{"compound": "In2 N7 Sc5", "space_group": "C2/m", "system": "neutral Sc vacancy (VSc) (site 2 of 3), 42-site supercell", "method": "PBEsol", "remark": "doubtful", "net spin magnetic moment per cell [Bohr magnetons]": 0.331, "maximum spin magnetic moment on a single atom [Bohr magnetons]": 0.023}
{"compound": "ordered MoSSe₀.₅Te₀.₅", "space_group": "P3m1", "system": "Sb atom occupying a Mo lattice site (SbMo) (site 4 of 4), 1/12 substitution", "method": "LDA", "remark": "doubtful", "net spin magnetic moment per cell [Bohr magnetons]": 0.125, "maximum spin magnetic moment on a single atom [Bohr magnetons]": 0.092}
{"compound": "ordered Hf₀.₂₅Zr₀.₅Ti₀.₂₅O₂", "space_group": "C222", "system": "N atom occupying an O lattice site (NO) (next to 1 Hf and 2 Zr), 4.17% N-doped", "method": "r²SCAN", "net spin magnetic moment per cell [Bohr magnetons]": 1}
{"compound": "ordered Sb₂S₁.₅Se₀.₅Te", "system": "neutral Te vacancy (VTe) (6-fold site) in a sheet, 20-site supercell", "method": "PBE", "remark": "doubtful", "net spin magnetic moment per cell [Bohr magnetons]": 0.000}
{"compound": "O5 Ta2", "space_group": "Pmmn", "system": "Hf atom occupying a Ta lattice site (HfTa), 25% Hf-doped", "method": "r²SCAN", "remark": "doubtful", "net spin magnetic moment per cell [Bohr magnetons]": 0.917}
{"compound": "Ba1 O6 Pb1 Sn2", "space_group": "I4̄2m", "system": "Sc atom occupying a Sn lattice site (ScSn), 1/6 substitution", "method": "vdW-DF-C09", "remark": "doubtful", "net spin magnetic moment per cell [Bohr magnetons]": 0.021, "maximum spin magnetic moment on a single atom [Bohr magnetons]": 0.002}
{"compound": "ordered Mg₀.₅Zn₀.₅O", "space_group": "Pmc2₁", "system": "neutral Mg vacancy (VMg), 32-site supercell", "method": "r²SCAN", "net spin magnetic moment per cell [Bohr magnetons]": 2, "maximum spin magnetic moment on a single atom [Bohr magnetons]": 0.363}
{"compound": "Al3 Ga1 In2 N6", "space_group": "P3m1", "system": "Hg atom occupying an Al lattice site (HgAl) (site 2 of 3), 1/9 substitution", "method": "LDA", "remark": "doubtful", "net spin magnetic moment per cell [Bohr magnetons]": 0.414, "maximum spin magnetic moment on a single atom [Bohr magnetons]": 0.030}
{"compound": "Sc2BiAlO6", "space_group": "R3", "system": "neutral Sc vacancy (site 1 of 2), 40-atom cell", "method": "PBE", "net spin magnetic moment per cell [Bohr magnetons]": 0.999, "maximum spin magnetic moment on a single atom [Bohr magnetons]": 0.061}
{"compound": "ordered Sn₀.₁₂₅Si₀.₃₇₅Ge₀.₅", "space_group": "Cm", "system": "neutral Ge vacancy (VGe) (site 8 of 8), 48-site supercell", "method": "PBE", "remark": "doubtful", "net spin magnetic moment per cell [Bohr magnetons]": 0.236, "maximum spin magnetic moment on a single atom [Bohr magnetons]": 0.012}
{"compound": "Mg1 N2 Sn1", "space_group": "R3m", "system": "C atom occupying a N lattice site (CN) (next to 3 Mg and 1 Sn), 1/14 substitution", "method": "PBE+D3(BJ)", "net spin magnetic moment per cell [Bohr magnetons]": 1.074, "maximum spin magnetic moment on a single atom [Bohr magnetons]": 0.829}
{"compound": "ordered Sn₀.₂₅Ge₀.₁₂₅Si₀.₆₂₅", "space_group": "R3m", "system": "P atom occupying a Si lattice site (PSi) (site 5 of 5), 1/20 substitution", "method": "PBEsol", "remark": "doubtful", "net spin magnetic moment per cell [Bohr magnetons]": 0.476, "maximum spin magnetic moment on a single atom [Bohr magnetons]": 0.018}